Calculated properties

## a-InGaZnO₄ cooled at a rate of 270 × 10¹² K/s, In atom (bonded to 6 O; 3.97 Å from the defect) at an O vacancy holding one H (charge -1; as H on metal; the missing O was bonded to 2 In and 2 Ga; nearest metals Ga at 2.1 Å, In at 2.4 Å, Ga at 2.4 Å, In at 2.8 Å and In at 3.2 Å)
r²SCAN results
remark: such values missed their lab check, which had only other elements; a learned potential made the glass; it may ionize in a larger cell; metals trap two of the electrons, and in HSE06 such forms are almost never as stable as charge +1; includes a lasting rearrangement of the glass
indium-115 quadrupolar coupling C_Q: 187 MHz
quadrupolar asymmetry: 0.68